DFT (PBEsol) run on In2GaN3 (P-3m1) finished: density = 8.206 g/cm³, mean distance to the nearest neighbour = 2.234 Å, lattice constant a = 3.189 Å, lattice constant c = 7.842 Å, mean distance from the In site to its 6 nearest neighbours = 2.302 Å
r2SCAN meta-GGA run on Y2Cu2Te (P-6m2) finished: density = 6.198 g/cm³, mean distance to the nearest neighbour = 2.789 Å, lattice constant a = 4.122 Å, lattice constant c = 7.876 Å, mean distance from the Cu site to its 3 nearest neighbours = 2.380 Å
DFT (PBEsol) run on ErPdCu4 (F-43m) finished: density = 10.43 g/cm³, mean distance to the nearest neighbour = 2.589 Å, lattice constant a = 6.953 Å, mean distance from the Pd site to its 16 nearest neighbours = 2.913 Å
r2SCAN meta-GGA run on Mg2ZnC3N6 (C2/m) finished: density = 3.016 g/cm³, mean distance to the nearest neighbour = 1.466 Å, lattice constant a = 5.625 Å, lattice constant b = 9.743 Å, lattice constant c = 5.058 Å, β of the conventional cell = 111.6 °